DFT results

## C4H3Cl2NS [P21/c]
hybrid DFT (HSE06) results
calculated E$_{g}$^dir: 4.11 eV
calculated energy gap including spin-orbit interaction: 4.11 eV

## AlScZn$_{2}$ [Cmcm, no. 63]
DFT (r2SCAN) results
NN Zn–Al separation: 2.71 Å
NN Sc–Zn separation: 2.80 Å

## O$_{4}$TiV [Cmmm, no. 65]
r2SCAN+U results
electric field gradient (EFG) V$_{zz}$ at titanium nuclei: 2.57 ×10²¹ V/m²
electric field gradient asymmetry η at the titanium nucleus: 0.77
size of the Ti NMR quadrupolar coupling C$_{Q}$: 15.4 MHz
frequency of the uppermost Ti NQR line: 3.08 MHz
electric field gradient (EFG) V$_{zz}$ at vanadium nuclei: 9.21 ×10²¹ V/m²
electric field gradient asymmetry η at the vanadium nucleus: 0.21

## FSe [P1, no. 1]
r2SCAN+rVV10 results
enthalpy of formation: -1.11 eV atom⁻¹